DFT results

TaPd6Cu3 in P21/m; r2SCAN; Fermi-level density of states g(EF) in the presence of SOC 0.39 per eV per atom
Zr₄Ir₇Sn₆ in Im3̄m, #229; r2SCAN; Fermi-level density of states g(EF) in the presence of SOC 0.34 per eV per atom
Pd₃Au₄In in Immm, #71; r2SCAN; Fermi-level density of states g(EF) in the presence of SOC 0.38 per eV per atom
TiTa₈ in I4/mmm, #139; r2SCAN; Fermi-level density of states g(EF) in the presence of SOC 1.45 per eV per atom; cohesive energy with SOC 7.17 eV/atom
Cu₇Au₄Ge in P1̄, #2; r2SCAN; Fermi-level density of states g(EF) in the presence of SOC 0.31 per eV per atom
Zr₃Rh₂AuAl₃ in P6̄2m, #189; r2SCAN; Fermi-level density of states g(EF) in the presence of SOC 0.23 per eV per atom
Ag5Au2Zn12 in C2/m; r2SCAN; Fermi-level density of states g(EF) in the presence of SOC 0.23 per eV per atom
LiPa₄O₁₀ in I4/m, #87; r2SCAN; Fermi-level density of states g(EF) in the presence of SOC 0.71 per eV per atom
SrRu₃Sn₆ in Cmcm, #63; r2SCAN; Fermi-level density of states g(EF) in the presence of SOC 0.43 per eV per atom
Hf₂TiNi₂Pd₂As₄ in Pm, #6; r2SCAN; Fermi-level density of states g(EF) in the presence of SOC 0.14 per eV per atom
SrAu₁₀Zn₂ in Fmmm, #69; r2SCAN; Fermi-level density of states g(EF) in the presence of SOC 0.28 per eV per atom
YIrGa₄Al in P4/mmm, #123; r2SCAN; Fermi-level density of states g(EF) in the presence of SOC 0.26 per eV per atom